Simulation summary

Calculations on KRhS2 (space group R-3m) with r2SCAN meta-GGA yield an effective mass of electrons of 0.43 mₑ. With r2SCAN+D3(BJ), we obtain for As1 Ca1 Cd1 H1 (space group P63mc) a softest optical mode frequency at q = 0 (negative if unstable) of 62.05 cm-1, an average electronic part of the relative permittivity of 8.170 and a long-wavelength index of refraction (isotropic average) of 2.858. With DFT (PBEsol), we obtain for In3P2As (space group Imm2) a calculated energy band gap of 0.20 eV. With vdW-DF-cx, we obtain for Lu2 Ni3 Rh1 (space group R-3m) a softest optical mode frequency at q = 0 (negative if unstable) of 99.85 cm-1.